Calculated properties

According to GFN1-xTB (tight binding), In3PAs2 in C2 (C2 order with 56% unlike pairs) has an energy relative to the C2 order with 50% unlike pairs of -0.941 meV/atom.